Calculated properties

compound; space group; case; method; remark; result
kesterite-type SnZnCu2Se4; -; +2% equibiaxial strain in (001), other strain components zero; DFT-PBEsol; -; "strain energy 7.826 meV atom⁻¹; mean in-plane stress (negative in compression) 2.667 GPa"
NaBa3N; P63/mmc; +3% shear strain between [0001] and [1-100]; PET-MAD-S 1.6 (machine-learned potential); -; "strain energy 0.377 meV atom⁻¹; σ_shear 0.099 GPa"
B6P; R-3m; biaxial ε∥ = +2%, (10-10) plane; DFT-PBEsol; -; "strain energy 10.16 meV atom⁻¹; mean in-plane stress (negative in compression) 9.146 GPa"
WS2; P63/mmc; biaxial ε∥ = -0.5%, (0001) plane; PET-OMat-S+D3(BJ) (machine-learned potential); -; "strain energy 0.752 meV atom⁻¹; mean in-plane stress (negative in compression) -1.384 GPa"
ZrSiC2; P63mc; -2.25% uniaxial strain along [0001]; MACE-MPA-0 (machine-learned potential); -; "strain energy 4.351 meV atom⁻¹; applied uniaxial stress (σ > 0 for tension) -4.676 GPa"
NbOI2; C2; [001] axis strained by -3%, remaining dimensions unchanged; MACE-MPA-0+D3(BJ) (machine-learned potential); -; "strain energy 5.931 meV atom⁻¹; applied uniaxial stress (σ > 0 for tension) -2.320 GPa"
m-ZrO2; -; [010] axis strained by +2%, remaining dimensions unchanged; SevenNet-l3i5+D3(BJ) (machine-learned potential); -; "strain energy 5.570 meV atom⁻¹; applied uniaxial stress (σ > 0 for tension) 7.338 GPa"
AsTe; Fm-3m; [111] axis strained by +2.4%, remaining dimensions unchanged; DFT-PBEsol; -; "strain energy 3.713 meV atom⁻¹; applied uniaxial stress (σ > 0 for tension) 2.068 GPa"
Ti3WO8; C2/m; biaxial ε∥ = +2%, (001) plane; DFT-PBEsol; doubtful; "strain energy 7.422 meV atom⁻¹; mean in-plane stress (negative in compression) 5.880 GPa"
ordered GaAs0.2Sb0.8; R3m; biaxial ε∥ = +1%, (10-10) plane; PET-MAD-S 1.6 (machine-learned potential); -; "strain energy 1.899 meV atom⁻¹; mean in-plane stress (negative in compression) 1.067 GPa"
ordered Sn0.25Si0.625Ge0.125; P3m1; -0.5% [11-20] uniaxial strain; GFN1-xTB (tight binding); -; "strain energy 0.136 meV atom⁻¹; applied uniaxial stress (σ > 0 for tension) -0.342 GPa"
HfWCo; Fmmm; -0.75% biaxial strain in the (100) plane; CHGNet 0.3.0 (machine-learned potential); -; "strain energy 1.296 meV atom⁻¹; mean in-plane stress (negative in compression) -1.675 GPa"
MoWS3Se; -; 2D sheet, -0.8% in-plane uniaxial strain perpendicular to the shortest lattice vector; DFT-r2SCAN; -; "strain energy 0.867 meV atom⁻¹; uniaxial membrane stress (negative in compression) -1.085 N/m"
ordered Cd0.25Zn0.75S; P3m1; biaxial ε∥ = -0.75%, (10-10) plane; DFT-PBE; -; "strain energy 0.871 meV atom⁻¹; mean in-plane stress (negative in compression) -0.867 GPa"
Ga2AlP3; I-4m2; biaxial ε∥ = +3%, (001) plane; GFN1-xTB (tight binding); -; "strain energy 12.05 meV atom⁻¹; mean in-plane stress (negative in compression) 2.821 GPa"
TiCo; Pm-3m; -1.5% biaxial strain in the (001) plane; PET-OMat-S (machine-learned potential); -; "strain energy 3.640 meV atom⁻¹; mean in-plane stress (negative in compression) -2.642 GPa"
Na4Br3Cl; Pm-3m; +2% biaxial strain in the (001) plane; MACE-MPA-0 (machine-learned potential); -; "strain energy 2.703 meV atom⁻¹; mean in-plane stress (negative in compression) 0.765 GPa"
1T-HfSe2; P-3m1; +0.75% shear strain between [11-20] and [0001]; optB88-vdW; -; "strain energy 0.045 meV atom⁻¹; σ_shear 0.069 GPa"
RhMn; Pm-3m; biaxial ε∥ = -2%, (001) plane; MACE-MPA-0 (machine-learned potential); -; "strain energy 7.332 meV atom⁻¹; mean in-plane stress (negative in compression) -3.962 GPa"
2H graphite (C); -; biaxial ε∥ = +1%, (0001) plane; r²SCAN+rVV10; -; "strain energy 6.245 meV atom⁻¹; mean in-plane stress (negative in compression) 12.37 GPa"
ZnO; P4/mmm; biaxial ε∥ = -1%, (001) plane; DFT (LDA); -; "strain energy 5.171 meV atom⁻¹; mean in-plane stress (negative in compression) -6.388 GPa"
CuZnMg; Imma; [100] axis strained by +3.6%, remaining dimensions unchanged; DFT (LDA); doubtful; "strain energy 9.155 meV atom⁻¹; applied uniaxial stress (σ > 0 for tension) 6.079 GPa"
rhombohedral GeSe; R3m; biaxial ε∥ = +1%, (0001) plane; rSCAN; doubtful: it relaxed to a cell whose proportions differ from the given one's by over 8%; "strain energy 1.321 meV atom⁻¹; mean in-plane stress (negative in compression) 0.835 GPa"
ZrS2; -; 2D sheet, +4% uniaxial strain along the shortest lattice vector; GFN1-xTB (tight binding); -; "strain energy 9.161 meV atom⁻¹; uniaxial membrane stress (negative in compression) 1.752 N/m"
Mo6Ta; Fmmm; [010] axis strained by +3%, remaining dimensions unchanged; DFT-PBE; doubtful; strain energy 16.18 meV atom⁻¹
ordered Sn0.5Ge0.5O2; Pmn21; +1.5% [100] uniaxial strain; rigid-ion Morse (force field); -; "strain energy 2.580 meV atom⁻¹; applied uniaxial stress (σ > 0 for tension) 5.149 GPa"
ZnCdSeTe; R3m; biaxial ε∥ = -1.2%, (10-10) plane; DFT-r2SCAN; -; "strain energy 2.110 meV atom⁻¹; mean in-plane stress (negative in compression) -0.985 GPa"
GaIn3Se2S2; P3m1; biaxial ε∥ = -1.5%, (0001) plane; PET-OMat-S+D3(BJ) (machine-learned potential); -; "strain energy 3.238 meV atom⁻¹; mean in-plane stress (negative in compression) -1.361 GPa"
cubic SrTiO3; Pm-3m; +1% uniaxial strain along [111]; SevenNet-l3i5 (machine-learned potential); -; "strain energy 0.932 meV atom⁻¹; applied uniaxial stress (σ > 0 for tension) 2.432 GPa"
Zr3GeO8; Pmmm; +3% [010] uniaxial strain; rigid-ion Morse (force field); -; "strain energy 13.17 meV atom⁻¹; applied uniaxial stress (σ > 0 for tension) 11.42 GPa"
cubic AlN; F-43m; [111] axis strained by +1.5%, remaining dimensions unchanged; MEAM (force field); -; "strain energy 2.641 meV atom⁻¹; applied uniaxial stress (σ > 0 for tension) 5.370 GPa"
Sb2S3; R-3m; biaxial ε∥ = -1.5%, (0001) plane; PBE+D3; doubtful: it includes the strain energy of another functional's geometry; strain energy 9.006 meV atom⁻¹